{"formula": "uptake of one C6H6O3 by aqueous [WO3(OH)]⁻ to form [WO2(C6H5O3)(OH)2]⁻", "case": "ligand, in any protonation state: maltolate", "xc": "r2SCAN-D4/SMD//B3LYP-D4 with 12 explicit outer waters", "remark": "not checked against measurements, and ωB97M-V/SMD's mean absolute error on binding constants is 2.5 log units", "log10 equilibrium constant (25 °C)": 5.9}
{"formula": "CH3–Si(111) with 100% coverage of the atop sites", "case": "F atom (bonded to Si of the surface) of reacted XeF2 (split into Xe (with no bond to the surface), CH3F (with CH3 from the slab, with no bond to the surface) and F (on Si)), θ = 0.87 nm⁻²", "xc": "r2SCAN on r2SCAN+rVV10 geometries", "remark": "other products may be lower", "ground-state q_Bader(F) [e]": -0.89, "q_Bader(F) with the core hole (hole charge included) [e]": -0.08, "Bader electrons gained by the adsorbate upon core-hole creation (overestimates the charge transfer)": 0.19}
{"formula": "a single Zn adatom on Nb(110)", "xc": "r2SCAN+rVV10", "nearest-neighbour distance to Nb at the saddle point for the most facile hop [Å]": 2.64, "transition-state height above the clean surface's topmost atom, for the lowest-barrier hop [Å]": 2.11, "Bader charge at the transition state for the most favourable hop [e]": -0.23, "abs(μ_spin) on the adatom (Hirshfeld, easiest-hop saddle) [Bohr magnetons]": 0.00}
{"formula": "IrCl(CO)3 adsorbed on the H-precovered (7.8 nm⁻²), Al/Ir-terminated IrAl(110) surface", "case": "slab cell with a surface area of 1.02 nm²", "xc": "rev-vdW-DF2", "remark": "this method missed its lab check on clean surfaces; a bond is so stretched that an adsorbate may be little more than its pieces; an adsorbed state may be short-lived; it may split as it lands", "shift in adsorption energy vs. the clean surface (positive if weaker) [eV]": -0.03}